formula & case & theory & relaxation volume of one H interstitial [Å^3] & change in total magnetic moment of the cell on adding one H atom [μB] \\
\hline
MgSiO₃ perovskite & interstitial H atom & r2SCAN meta-GGA & 32.6 & 1 \\
perovskite GdScO₃ & interstitial H atom & r2SCAN meta-GGA & 6.0 & 0.18 \\